Computed values

DFT (r2SCAN) gives orthorhombic ordered Zr$_{0.5}$Ti$_{0.5}$Ga (Pmmm) an Im ε$_{inter}$ at ħω = 3 eV of 15 and an Im ε$_{inter}$ at ħω = 5 eV of 11.

DFT (r2SCAN) gives Pd9PtZn2 (P4/mmm) a 4d orbital population per Pd atom (occupied states) of 9.3, a centre of gravity of the occupied Pd 4d states with respect to the Fermi energy of -2.61 eV, a 5d orbital population per Pt atom (occupied states) of 9.0, a centre of gravity of the occupied Pt 5d states with respect to the Fermi energy of -2.75 eV, a 3d orbital population per Zn atom (occupied states) of 10 and a centre of gravity of the occupied Zn 3d states with respect to the Fermi energy of -6.92 eV.

r2SCAN shifted to the HSE06 gap gives monoclinic calcium protactinium neptunium oxide (Ca$_2$PaNpO$_8$) (P2/m) a refractive index at 589 nm at 22° to the c axis of 2.27, a refractive index at 589 nm in a direction 27° from the a axis of 2.56 and a refractive index along the b axis at 589 nm of 2.71.

DFT (r2SCAN) gives tetragonal zirconium vanadium iron boride (Zr$_2$VFe$_5$B$_2$) (P4/mbm) an absolute value of the nuclear quadrupole coupling constant of vanadium of 1.49 MHz, a position of the highest-frequency peak in the vanadium NQR spectrum of 0.319 MHz, a principal component of the electric field gradient at the boron site of -0.13 ×10²¹ V/m², an asymmetry parameter of the electric field gradient at B of 0.86, an absolute value of the nuclear quadrupole coupling constant of boron of 0.130 MHz and a position of the highest-frequency peak in the boron NQR spectrum of 0.072 MHz.

DFT (r2SCAN) gives RbAgMg2F6 (P4/mmm) an electron density-of-states effective mass of 0.68 m₀, a N$_C$ (300 K) of 1.4e+19 cm^-3, a ΔE to next CB of 4.32 eV, a hole effective mass m$_p$* of 4.2 m₀, a density-of-states mass m$_d$* for holes of 9.1 m₀ and a N$_v$ at 300 K of 6.9e+20 cm^-3.

r2SCAN+rVV10 gives orthorhombic Cs$_2$Pt$_3$Po$_4$ (Fmmm) a computed minimum direct band gap of 0.74 eV and a computed energy gap including spin-orbit interaction of 0.48 eV.

DFT (r2SCAN) predicts that tetragonal gadolinium iron silicide (GdFe$_2$Si$_2$) (I4/mmm) has an E$_f$ of -0.55 eV/atom.

DFT (r2SCAN) predicts that tetragonal ScMgPd$_{14}$ intermetallic (P4/mmm) has a principal component of the electric field gradient at the scandium site of -0.38 ×10²¹ V/m², an asymmetry parameter of the electric field gradient at Sc of 0.00, an absolute value of the nuclear quadrupole coupling constant of scandium of 2.04 MHz, a position of the highest-frequency peak in the scandium NQR spectrum of 0.437 MHz and a principal component of the electric field gradient at the magnesium site of -0.03 ×10²¹ V/m².